Computed values

Q: What does r2SCAN+rVV10 give for the band of the Si-O stretch of OH bonded to Si (mixed with the motion of the slab's own bonds; the higher in wavenumber of 2 such; one mode per cell) at the reacting site before the step O-MoCl4* + H2O → O-MoCl3(OH)* + HCl (earlier: MoCl5 binds at O-H and loses Cl as HCl) on α-cristobalite SiO2(101) surface with 4.9 single silanol groups per nm² (1.6 nm² surface cell)?
A: The mean length of the stretching bonds is 1.622 Å, the Cartesian force constant between the bond's two atoms (along the bond) is 27.1 eV/Å² and the share of the named motion in the band is 56 %.

Task: estimate the r2SCAN+rVV10 result for the band of the Ge-B stretch of BH2 bonded to two Ge (the lower in wavenumber of 2 such; one mode per cell) at the reacting site after the step BH3(g) → BH2* + H* (at the two atoms of one dimer (bare Ge and bare Ge)) on pristine Si(001)(2×1) (2.4 nm² surface cell) (remark: the product may have lower forms).
Answer: mean length of the stretching bonds 2.217 Å and Cartesian force constant between the bond's two atoms (along the bond) 3.0 eV/Å²

Task: estimate the DFT (PBEsol) result for the band of the symmetric Ru-C stretch of CH2 bonded to C and two Ru (mixed with the skeletal bend at CH2 bonded to C and two Ru; one mode per cell) at the reacting site after the step ZnEt2 → ZnEt* + Et* on p(2×2)-O on Ru(0001) at a quarter monolayer in hcp hollows (1.0 nm² surface cell) (remark: the product may have lower forms).
Answer: mean length of the stretching bonds 2.171 Å

Task: estimate the rev-vdW-DF2 result for the band of the symmetric N-H stretch of hydrogen-bonded NH2 bonded to Si (4 modes per cell) at the reacting site before the step N-H* + Hf(NMe2)4 → N-Hf(NMe2)3* + HNMe2 on β-Si3N4(10-10) with 4.5 NH2 and 4.5 NH per nm² (1.3 nm² cell).
Answer: mean length of the stretching bonds 1.027 Å

Q: What does rev-vdW-DF2 give for the band of the antisymmetric Mo-O stretch of OH bonded to three Mo (one mode per cell) at the reacting site after the step H2O → OH* + H* (H2O dissociates at a bond to H) on clean Mo(110) surface (1.1 nm² surface cell) (remark: the product may have lower forms)?
A: The mean length of the stretching bonds is 2.199 Å.

Q: What does rev-vdW-DF2 give for the band of the Hf-O stretch of O bonded to Hf and Mo (mixed with the antisymmetric Hf-N stretch of NH bonded to two Hf and Mo; the higher in wavenumber of 2 such; one mode per cell) at the reacting site after the step N-H* + MoO2Cl2 → N-MoO2Cl* + HCl on monoclinic HfO2(001) after amination, bearing bridging NH2 at 3.8 nm⁻² and bridging OH at 3.8 nm⁻² (1.1 nm² surface cell) (remark: the product may have lower forms)?
A: The mean length of the stretching bonds is 2.214 Å.

Q: What does rev-vdW-DF2 give for the band of the Si-H stretch of SiH bonded to three C (the higher in wavenumber of 2 such; 2 modes per cell) beside the reacting site before the step SiH4(g) → SiH3* + H* (at two bonded surface atoms (bare Si and bare C)) on otherwise H-covered 4H-SiC(11-20) (1.1 nm² cell)?
A: The mean length of the stretching bonds is 1.497 Å.

Q: What does r2SCAN+rVV10 give for the band of the C-C stretch of CH bonded to two C and Ru (mixed with the bend of CH bonded to two C and Ru; the higher in wavenumber of 2 such; 2 modes per cell) at the reacting site after the step RuCp2 → Ru(C5H5)* + C5H5* on Ir(111)-(2×2)-O (fcc hollow, 1/4 ML) (1.0 nm² surface cell) (remark: the product may have lower forms)?
A: The mean length of the stretching bonds is 1.429 Å, the Cartesian force constant between the bond's two atoms (along the bond) is 27.7 eV/Å² and the share of the named motion in the band is 80 %.